First-principles data

Q: What does r2SCAN give for a neutral Pd-site vacancy (V_{Pd}) (site 1 of 4) in monoclinic Ca₃Pd₈Au [Cm] (simulation box of 36 atoms)?
A: The density of states within about 0.4 eV of the Fermi energy is 0.543 states/eV per atom.

Q: What does HSEsol give for LaNiGe [P63/mmc]?
A: The density of states within about 0.4 eV of the Fermi energy is 0.616 states/eV per atom.

Task: estimate the HSE06 result for Sc substituting for Nb in β-Nb2C [P-31m] (1 in 18).
Answer: density of states within about 0.4 eV of the Fermi energy 0.397 states/eV per atom

Q: What does PBEsol give for rhombohedral Mo₄CoGaSe₂S₆ [R3m]?
A: The density of states within about 0.4 eV of the Fermi energy is 0.473 states/eV per atom, the spin polarization near the Fermi level is -15.96 %, the highest spin moment of any atom is 0.724 μB and the Mo₄CoGaS₈–Mo₄CoGaSe₈ mixing energy (F4̄3m endmembers as reference) is 4.184 meV per atom.

Q: What does r2SCAN+SOC give for Ca2AgCu4As3 [C222]?
A: The density of states within about 0.4 eV of the Fermi energy is 0.285 states/eV per atom.

Task: estimate the PBEsol result for Y2AuCuSi2 [P-6m2].
Answer: density of states within about 0.4 eV of the Fermi energy 0.469 states/eV per atom

Task: estimate the r2SCAN+D3(BJ) result for a neutral Hf-site vacancy (V_{Hf}) (7-fold site) in rhombohedral Hf₂Te₃ [R3̄] (simulation box of 30 atoms).
Answer: density of states within about 0.4 eV of the Fermi energy 0.381 states/eV per atom

Q: What does HSE06 give for a Ca atom occupying a Mg lattice site (Ca_{Mg}) (next to 2 Ag, 8 Mg and 2 Y) in orthorhombic Mg₄YAg [Pmma] (1/16 substitution)?
A: The density of states within about 0.4 eV of the Fermi energy is 0.437 states/eV per atom.

Task: estimate the r2SCAN+rVV10+SOC result for a Cu atom occupying a Ru lattice site (Cu_{Ru}) (next to 1 In, 7 Nb and 6 Ru) in rhombohedral Nb₃Ru₄In [R3̄m] (1/16 substitution).
Answer: density of states within about 0.4 eV of the Fermi energy 0.698 states/eV per atom

Q: What does r2SCAN give for monoclinic SrIr₅Zn₇ [C2]?
A: The density of states within about 0.4 eV of the Fermi energy is 0.527 states/eV per atom.

Task: estimate the PBEsol result for monoclinic Ta₄W₃Mo₄ [C2/m].
Answer: density of states within about 0.4 eV of the Fermi energy 0.532 states/eV per atom

Q: What does SCAN give for a Pb atom occupying a vanadium lattice site (Pb_{V}) in C15 TaV₂ [Fd3̄m] (1/16 substitution)?
A: The density of states within about 0.4 eV of the Fermi energy is 0.887 states/eV per atom.

Q: What does v2-sregTM give for orthorhombic VRh₂ [Pnma]?
A: The density of states within about 0.4 eV of the Fermi energy is 0.924 states/eV per atom.

Q: What does v2-sregTM give for a neutral Te vacancy in SnPtS3Te [P3m1] (24-atom cell)?
A: The density of states within about 0.4 eV of the Fermi energy is 0.308 states/eV per atom.

Task: estimate the SCAN result for a neutral Sn-on-In antisite in Ni3InSnS2 [R-3m] (28-atom cell).
Answer: density of states within about 0.4 eV of the Fermi energy 0.447 states/eV per atom

Q: What does r2SCAN+SOC give for a vanadium atom occupying a Ti lattice site (site 1 of 3) in trigonal ZrTi₅C₆ [P3̄m1] (20% V doping)?
A: The density of states within about 0.4 eV of the Fermi energy is 0.224 states/eV per atom.